Calculated properties

1. CdCa2H6 [Fm-3m]: GW (G0W0 from r2SCAN) theoretical energy band gap 2.1 eV